DFT results

Formula & Symmetry & Functional & Result & experiment \\
\hline
TlGd(CO3)2 & C2/c, No. 15 & r2SCAN shifted to the HSE06 gap & n_∞ 1.77; optical permittivity ε_opt 3.14; index of refraction n for 589 nm light 1.79; long-wavelength refractive-index anisotropy 0.123; 589 nm birefringence 0.130; Abbe number (ν_d) 50 & - \\
SiTe & Cmc21, No. 36 & r2SCAN+rVV10 shifted to the HSE06 gap & n_∞ 3.27; optical permittivity ε_opt 10.7; index of refraction n for 589 nm light 3.26; long-wavelength refractive-index anisotropy 0.202; 589 nm birefringence 1.261; photon energy at which the direct absorption coefficient reaches 1 μm⁻¹ 1.44 eV & - \\
SrZnBiH & P3m1 & r2SCAN shifted to the HSE06 gap + SOC & n_∞ 3.51; optical permittivity ε_opt 12.3; index of refraction n for 589 nm light 3.85; long-wavelength refractive-index anisotropy 0.786; 589 nm birefringence 0.613; photon energy at which the direct absorption coefficient reaches 1 μm⁻¹ 0.57 eV & - \\
Mg14AlCrO16 & Pmmm, No. 47 & r2SCAN+U shifted to the HSE06 gap & n_∞ 1.93; optical permittivity ε_opt 3.74; index of refraction n for 589 nm light 1.72; long-wavelength refractive-index anisotropy 0.155; 589 nm birefringence 0.068; photon energy at which the direct absorption coefficient reaches 1 μm⁻¹ 1.00 eV & - \\
Li2MnSiO4 & Pc, No. 7 & r2SCAN+U shifted to the HSE06 gap & n_∞ 1.67; optical permittivity ε_opt 2.78; index of refraction n for 589 nm light 1.69; long-wavelength refractive-index anisotropy 0.012; 589 nm birefringence 0.013; Abbe number (ν_d) 54 & - \\
Ca3Y2Si3O12 & Ia-3d & r2SCAN shifted to the HSE06 gap & n_∞ 1.74; optical permittivity ε_opt 3.03; index of refraction n for 589 nm light 1.76; Abbe number (ν_d) 63; photon energy at which the direct absorption coefficient reaches 1 μm⁻¹ 6.46 eV; calculated absorption onset energy minus bandgap 0.79 eV & - \\
BiNbO4 & P-1, No. 2 & r2SCAN shifted to the HSE06 gap & n_∞ 2.33; optical permittivity ε_opt 5.45; index of refraction n for 589 nm light 2.42; long-wavelength refractive-index anisotropy 0.068; 589 nm birefringence 0.074; Abbe number (ν_d) 21 & - \\
RhSbP & P21/c, No. 14 & r2SCAN shifted to the HSE06 gap & n_∞ 4.59; optical permittivity ε_opt 21.1; index of refraction n for 589 nm light 4.88; long-wavelength refractive-index anisotropy 0.248; 589 nm birefringence 0.912; photon energy at which the direct absorption coefficient reaches 1 μm⁻¹ 0.86 eV & - \\
K6Si2O7 & P21/c, No. 14 & r2SCAN shifted to the HSE06 gap & n_∞ 1.56; optical permittivity ε_opt 2.45; index of refraction n for 589 nm light 1.58; long-wavelength refractive-index anisotropy 0.006; 589 nm birefringence 0.007; Abbe number (ν_d) 58 & - \\
SrCa2SbO6 & P1, No. 1 & r2SCAN shifted to the HSE06 gap & n_∞ 1.96; optical permittivity ε_opt 3.84; index of refraction n for 589 nm light 2.17; long-wavelength refractive-index anisotropy 0.367; 589 nm birefringence 0.474; photon energy at which the direct absorption coefficient reaches 1 μm⁻¹ 1.99 eV & - \\
LiBa2CuP2 & P-6m2, No. 187 & r2SCAN shifted to the HSE06 gap & n_∞ 3.00; optical permittivity ε_opt 9.00; index of refraction n for 589 nm light 4.08; long-wavelength refractive-index anisotropy 0.149; 589 nm birefringence 0.502; photon energy at which the direct absorption coefficient reaches 1 μm⁻¹ 1.66 eV & - \\
Sr4PbSe5 & I4/m, No. 87 & r2SCAN+rVV10 shifted to the HSE06 gap & n_∞ 2.46; optical permittivity ε_opt 6.05; index of refraction n for 589 nm light 2.71; long-wavelength refractive-index anisotropy 0.160; 589 nm birefringence 0.406; Abbe number (ν_d) 4.6 & - \\
MnS2 & Pmn21, No. 31 & r2SCAN+rVV10 shifted to the HSE06 gap & n_∞ 3.68; optical permittivity ε_opt 13.5; index of refraction n for 589 nm light 3.98; long-wavelength refractive-index anisotropy 0.912; 589 nm birefringence 0.866; photon energy at which the direct absorption coefficient reaches 1 μm⁻¹ 1.29 eV & MnS2 (Pa-3): refractive index 2.634 (at 852 nm); MnS2 (hauerite, pyrite type, Pa-3): electronic permittivity 6.139 (infrared spectrum) \\
C6H4ClN3O4 & P21, No. 4 & r2SCAN+rVV10 shifted to the HSE06 gap & n_∞ 1.97; optical permittivity ε_opt 3.87; index of refraction n for 589 nm light 2.13; long-wavelength refractive-index anisotropy 0.490; 589 nm birefringence 0.665; Abbe number (ν_d) 5.7 & - \\
NaLiNpF6 & P-31c, No. 163 & r2SCAN shifted to the HSE06 gap & n_∞ 1.48; optical permittivity ε_opt 2.19; index of refraction n for 589 nm light 1.49; long-wavelength refractive-index anisotropy 0.042; 589 nm birefringence 0.044; Abbe number (ν_d) 75 & - \\
Cs3Pb2PaTe6 & C2/m & r2SCAN+rVV10 shifted to the HSE06 gap & n_∞ 2.68; optical permittivity ε_opt 7.20; index of refraction n for 589 nm light 3.19; long-wavelength refractive-index anisotropy 0.292; 589 nm birefringence 0.672; photon energy at which the direct absorption coefficient reaches 1 μm⁻¹ 2.22 eV & - \\
CaB2C6 & Fmm2, No. 42 & r2SCAN shifted to the HSE06 gap & n_∞ 3.05; optical permittivity ε_opt 9.31; index of refraction n for 589 nm light 3.14; long-wavelength refractive-index anisotropy 1.532; 589 nm birefringence 1.914; photon energy at which the direct absorption coefficient reaches 1 μm⁻¹ 1.02 eV & - \\
ReP2O7 & P-1 & r2SCAN shifted to the HSE06 gap & n_∞ 1.74; optical permittivity ε_opt 3.01; index of refraction n for 589 nm light 1.77; long-wavelength refractive-index anisotropy 0.052; 589 nm birefringence 0.060; Abbe number (ν_d) 29 & - \\
C18H13NO2 & P-1, No. 2 & r2SCAN+rVV10 shifted to the HSE06 gap & n_∞ 1.92; optical permittivity ε_opt 3.68; index of refraction n for 589 nm light 2.10; long-wavelength refractive-index anisotropy 0.518; 589 nm birefringence 0.815; photon energy at which the direct absorption coefficient reaches 1 μm⁻¹ 2.32 eV & - \\
NaTmP2O7 & C2, No. 5 & r2SCAN shifted to the HSE06 gap & n_∞ 1.61; optical permittivity ε_opt 2.59; index of refraction n for 589 nm light 1.62; long-wavelength refractive-index anisotropy 0.016; 589 nm birefringence 0.016; Abbe number (ν_d) 76 & - \\
Tl2CmP2S7 & C2/m & r2SCAN+rVV10 shifted to the HSE06 gap & n_∞ 2.42; optical permittivity ε_opt 5.87; index of refraction n for 589 nm light 2.55; long-wavelength refractive-index anisotropy 0.120; 589 nm birefringence 0.136; Abbe number (ν_d) 15 & - \\
BiTeCl & P3m1, No. 156 & r2SCAN+rVV10 shifted to the HSE06 gap & n_∞ 3.00; optical permittivity ε_opt 9.02; index of refraction n for 589 nm light 3.54; long-wavelength refractive-index anisotropy 0.337; 589 nm birefringence 0.580; photon energy at which the direct absorption coefficient reaches 1 μm⁻¹ 2.16 eV & - \\
GdOS & Cmce, No. 64 & r2SCAN shifted to the HSE06 gap & n_∞ 2.33; optical permittivity ε_opt 5.45; index of refraction n for 589 nm light 2.42; long-wavelength refractive-index anisotropy 0.272; 589 nm birefringence 0.319; photon energy at which the direct absorption coefficient reaches 1 μm⁻¹ 3.21 eV & - \\
Na3MgHP2O8 & P-1, No. 2 & r2SCAN shifted to the HSE06 gap & n_∞ 1.56; optical permittivity ε_opt 2.42; index of refraction n for 589 nm light 1.57; long-wavelength refractive-index anisotropy 0.041; 589 nm birefringence 0.042; Abbe number (ν_d) 84 & - \\